Formula, Symmetry, Method, ΔEf [eV/atom]
Y2CoP, No. 38, DFT (r2SCAN), -0.9
Np(BF4)3, No. 176, DFT (r2SCAN), -3.4
RbCaMnI5, No. 15, r2SCAN+U+rVV10, -1.4
Cr4OF11, C2, r2SCAN+U, -2.9